Calculated properties

orthorhombic Hf3TiN (Amm2) was studied in HSE06 (remark: doubtful: it includes the strain energy of another functional's geometry), where its E_mix (ref. Ti4N and Hf4N, both Cmmm) equals 35.43 meV per atom.